Within hybrid DFT (HSE06), CaCr3O(PO4)3 (space group P21/m) is found to have a max abs(m) in Cr atomic spheres of 2.48 μ_B.
Within hybrid DFT (HSE06), MgIn2VF6 (space group Fm-3m) is found to have a max abs(m) in V atomic spheres of 2.30 μ_B.
barium iridium fluoride (BaIr2F12) (space group P-1) was studied in hybrid DFT (HSE06), where its max abs(m) in Ir atomic spheres equals 0.90 μ_B and its max abs(m) in F atomic spheres equals 0.22 μ_B.
Within hybrid DFT (HSE06), CsMn3O6 (space group C2) is found to have a max abs(m) in Mn atomic spheres of 3.35 μ_B.